| Crystal | Space group | System | Method | Remark | Result |
|---|---|---|---|---|---|
| Ge(100)-(2×1), with one H on each dimer atom | - | ordered monolayer of the alkene C14H12 (Ge-H* + R-CH=CH2 → Ge-CH2CH2R*, R = biphenyl-4-yl), 3.13 molecules per nm², 2 per cell | optB88-vdW on rev-vdW-DF2 geometries | not checked against measurements | energy of reaction per attached molecule starting from the unfunctionalised substrate and the gas (negative if downhill) -2.07 eV |
| diamond(100)-(2×1) surface whose dimer atoms each carry one H | - | etch step H(g) → H (on its neighbour C), with the surface's C-C parted (the first reaction of H• near the C-C back bond of (*C)2(*CH)CH), 1.01 nm² slab cell | r²SCAN+rVV10 | not checked against measurements | E_ads before reaction (negative = bound) -0.09 eV; reaction energy ΔEr from the isolated reactants to the product 0.53 eV |
| amorphous indium zinc oxide with an atomic In:Zn ratio of 1:2 | - | Zn atom (bonded to 5 O; 3.65 Å from the defect) at interstitial H (charge -1; as H on metal; nearest metals Zn at 1.8 Å, In at 1.9 Å, In at 2.3 Å, Zn at 2.8 Å and Zn at 3.2 Å) | LAK on r²SCAN geometries | such values missed their lab check; a learned potential made the glass; usually not the lowest form at this charge; includes a lasting rearrangement of the glass | ⁶⁷Zn quadrupole coupling C_Q (eQV_zz/h) 17.1 MHz |
| molybdenum interstitial in amorphous Al2SiO5 | - | average of the lowest-energy sites of the cells | PBEsol on r²SCAN geometries | not checked against measurements; a learned potential made the glass; this method may prefer other sites | (0/2+) thermodynamic transition level above the valence band edge 2.42 eV |
| wurtzite AlN | P63mc | Y on Al's site next to a vacancy of N, charge -2, spin 1/2, about Cs symmetry, nucleus: Al with 3 N at 1.93 to 1.98 Å, 2.8 Å from the atom with the most spin | hybrid DFT (HSE06) | the isotropic part lacks core polarization | smallest-magnitude principal component of A(²⁷Al) -52.5 MHz; intermediate-magnitude principal component of A(²⁷Al) -59.7 MHz; principal ²⁷Al hyperfine coupling of largest magnitude -67.7 MHz |
| rhombohedral BaO3Ti | R3m, #160 | Mo on the Ti site (Mo_Ti) | G0W0@r²SCAN + r²SCAN relaxation energies | less sure for a partly filled d or f shell; a charge may not be stable; the host's gap is unsure; not converged with the cell's size; not checked against measurements | (1+/2+) thermodynamic transition level above the valence band edge 2.77 eV |
| Ruddlesden-Popper phase Ba4Zr3O10 | - | (001) film at -2% biaxial strain, space group Cmce, the ideal Ruddlesden-Popper cell's axes a ≤ b, single domain at 0 K and fixed strain | DFT (PBEsol) | not checked against measurements; the Ruddlesden-Popper cell can't hold tilts that may lower it | mean static relative permittivity 36.0; static relative permittivity along the film normal 31.5; static dielectric tensor component εaa 38.2; static dielectric constant along b 38.2; static k value in the c direction 31.5 |
| GaSb (F-43m) at a substitutional C doping level of 5.5×10²⁰ cm⁻³ (Sb-site dopant fraction x = 3.12%) | - | ordered neutral dopants, r2SCAN+rVV10 lattice parameters of the pristine host, spin-orbit coupling neglected | TASK on r²SCAN geometries | the same calculation in HSE06 missed its lab check | calculated shift in band-gap energy when the undoped host is given as many holes, balanced by a uniform negative background charge 0.001 eV; increase in the absorption threshold energy on adding the same number of holes to the undoped host in jellium 0.505 eV; optical effective mass of the undoped host with the same number of holes in a jellium background 0.307 m_0; unscreened ħω_p (undoped host, same hole concentration in jellium) 1.57 eV |
| amorphous indium gallium oxide with an atomic In:Ga ratio of 2:1 | - | nearest metal to an H on metal at an O vacancy holding one H (charge -1; with two electrons trapped on metals) | LAK ΔSCF on r²SCAN geometries | not checked against measurements; a learned potential made the glass; most sites may ionize in a larger cell; some sites include a lasting rearrangement of the glass; most sites are probably less stable than at charge +1 | 1-sigma scatter of the In 3d core-electron binding energy shift (ΔCEBE) across 8 sites where the atom concerned is indium 0.36 eV |
| Si(100)-(2×1) dimer rows capped with one H per dimer atom, 3.4 H per nm² swapped for F | - | one impact of a neutral 25 eV Ar atom, incident along the surface normal, on a trajectory passing 1.44 Å from the F atom 1.5 Å above the top and 1.75 Å from the Si atom at the top, substrate at 0 K, at the moment of maximum force on the projectile | r²SCAN molecular dynamics | one trajectory, not a mean | force on the bombarding species 14.5 eV/Å; projectile distance to the closest silicon atom 1.83 angstrom; depth z of the projectile (z = 0 at the topmost host atom, z > 0 below) -0.10 angstrom; projectile's kinetic energy 11.68 eV |
| polar orthorhombic Pca21 phase of ZrO2 with selenium on 1.56% of the anion sites | - | stress-free conditions, Zr32O63Se computational cell, 32 formula units reversing polarization by the lowest-barrier unconstrained path located | DFT (LDA) | not checked against measurements | activation barrier for ferroelectric switching 37.4 meV per formula unit |
| V_O defect in the interface region of SiO2 on Si(110) | - | 0.7 Å into the amorphous SiO2 from interface 1, total charge 0, reaction: Si-Si + H2 → Si-H + H-Si | DFT (r2SCAN) | one path at one site in one model; may include a change elsewhere in the stack; not checked against measurements | forward barrier height 1.52 eV; reverse barrier 2.36 eV; energy of the final state relative to the initial state -0.84 eV |
| IrO2 | P42/mnm, #136 | Mo interstitial defect (Mo_i) | DFT (r2SCAN) | - | q_Bader(Mo) 1.94 e; Mo magnetic moment 0.78 μB; trace of the relaxation volume tensor 12.9 Å³; shortest molybdenum-oxygen distance 2.02 angstrom; shortest molybdenum-iridium distance 2.48 angstrom |
| pristine (10-10)-oriented slab of wurtzite-phase ZnO | - | surface O atom (bonded to H and 3 Zn; 0.1 Å below the adsorbate-free surface's top heavy atom) beside reacted acetylacetone (enol) (split into C5H7O2 (on Zn) and H (on O)), surface coverage 0.75 nm⁻² | r²SCAN ΔSCF on r²SCAN+rVV10 geometries | other products may be lower | O 1s core-level binding energy (CLBE, from the surface's pre-adsorption vacuum level, aligned to one measured peak) 537.54 eV; binding energy offset of the oxygen 1s photoemission peak from the substrate's own peak 2.07 eV; initial-state part of BE(O 1s) − BE(substrate O 1s) 0.96 eV; O 1s XPS shift due to final-state effects, measured from the substrate's own peak 1.11 eV |
| α-cristobalite SiO2(101) surface with 4.9 single silanol groups per nm² | - | band of the Si-O stretch of OH bonded to Hf and Si (one mode per cell) at the reacting site after the step Ge-O-H* + Hf(NMe2)4 → Ge-O-Hf(NMe2)3* + HNMe2 (earlier: GeCl4 binds at O-H and loses Cl as HCl, then H2O replaces the grafted group's Cl with OH, releasing HCl (three times)), 1.6 nm² per periodic cell | DFT (PBEsol) | such values missed their lab check in r2SCAN+rVV10; the product may have lower forms | harmonic frequency 850 cm^-1 |
| zircon-type O4SiZr | - | Al on the Si site (Al_Si), net magnetization 1 μB (q = 0), 0 μB (q = -1) | DD-r²SCAN | the same atoms are lower as another defect; such values missed their lab check | PL FWHM (0 K, electron capture, initial charge 0) 0.64 eV |
| bare rutile TiO2(110) | - | ordered monolayer of the carboxylic acid C12H24O2 (R-COOH → RCOO* + H*, R = undecyl, H* on a surface anion) | optB88-vdW on rev-vdW-DF2 geometries | not checked against measurements; sensitive to the slab's thickness; a small difference, which magnifies errors; at one density or more, not every molecule is bonded to the surface; at one density or more, protons moved, so the layer isn't quite the equation's product | differential reaction energy per molecule from 3.49 to 5.23 molecules/nm² (negative = favorable) -2.2 eV |
| c-C(CH)CHCHCHCH/Ir(100) | - | - | optB88-vdW//rev-vdW-DF2 | the same calculation in rev-vdW-DF2 missed its lab check | ΔEf [CH4(g)/H2(g) reference] 4.45 eV |
| cubic AsGa | - | Fe on the Ga site (Fe_Ga), ground-state configuration in each charge state | DD-r²SCAN | - | lowest eigenvalue of the elastic dipole tensor in charge state -1, with the Fermi level at the VBM (positive for lattice expansion) -0.3 eV; elastic dipole P_mid (intermediate eigenvalue, positive for outward expansion of the crystal), charge -1, EF = VBM -0.3 eV; maximum eigenvalue of the elastic dipole tensor Pij for q = -1 and EF = E_VBM (positive = expansive) 0.7 eV |
| gaseous Cr(PF3) | - | name: (trifluorophosphine)chromium | binary-encounter-Bethe (BEB) theory on G0W0 levels//ωB97X-D3(BJ) | not checked against measurements | electron-impact ionisation rate coefficient for Maxwellian electrons at kT = 2 eV 1.6e-15 m³/s; electron-impact ionisation rate coefficient for Maxwellian electrons at kT = 3 eV 6.6e-15 m³/s; electron-impact ionisation rate coefficient for Maxwellian electrons at kT = 5 eV 2.5e-14 m³/s; electron-impact ionisation rate coefficient for Maxwellian electrons at kT = 10 eV 9e-14 m³/s |
| amorphous indium gallium oxide with an atomic In:Ga ratio of 1:5 | - | O atom (bonded to 1 In and 3 Ga; to 1 In and 2 Ga without the defect; 2.65 Å from the defect) at interstitial H (charge -1; as a hydroxyl; nearest metals Ga at 2.6 Å, Ga at 2.7 Å, Ga at 2.8 Å, Ga at 2.9 Å and Ga at 3.0 Å) | LAK on r²SCAN geometries | such values missed their lab check; a learned potential made the glass; metals trap two of the electrons, and in HSE06 such forms are almost never as stable as charge +1; includes a lasting rearrangement of the glass | ¹⁷O C_Q 3.32 MHz |
| (111) surface of aluminum, initially bare, with 21.8 oxygen atoms added per square nanometer | - | recoil ejection of AlO from the surface, AlO incl. shared ligands, outward surface-normal recoil of 15.28 eV (one trajectory), 4 Al-Al, 3 Al-O, 2 O-Al surface bonds, Al 0.66 Å below the top atom, 0.83 nm² cell, 0 K | r²SCAN molecular dynamics | - | magnetic moment summed over the atomic spheres of the AlO at 6.63 fs 0.00 μB; magnetic moment summed over the atomic spheres of the AlO at 13.69 fs 0.00 μB; magnetic moment summed over the atomic spheres of the AlO at 20.09 fs 0.00 μB; magnetic moment summed over the atomic spheres of the AlO at 28.7 fs 0.05 μB; magnetic moment summed over the atomic spheres of the AlO at 39.49 fs 0.17 μB; magnetic moment summed over the atomic spheres of the AlO at 50.92 fs 0.32 μB |
| gaseous benzenethiol (PhSH) | - | C atom (bonded to H and 2 C; C-C 1.39 to 1.40 Å; one of 2 alike), isolated-molecule calculation | all-electron r²SCAN ΔSCF on r²SCAN+rVV10 geometries | - | carbon 1s core-electron binding energy shift (ΔCEBE) from C bonded to 4 H in gaseous CH4 -0.62 eV |
| PtSSe/SnS2 heterobilayer (PtSSe on top, ordered S-Pt-Se from the bottom) under interlayer sliding from AbC AcB to AbC BaC stacking | - | bottom-up stacking notation, uppercase anions, strained into a commensurate 1×1 cell | r²SCAN+rVV10 | not checked against measurements | E_bind in the AbC BaC configuration 17.28 meV Å⁻²; energy barrier to interlayer sliding away from AbC BaC stacking 18.19 meV per unit cell; areal sliding energy barrier out of AbC BaC stacking 1.594 meV Å⁻²; energy barrier to interlayer sliding away from AbC AcB stacking 17.43 meV per unit cell; maximum lateral shear stress between the layers, starting from AbC BaC stacking 403 MPa |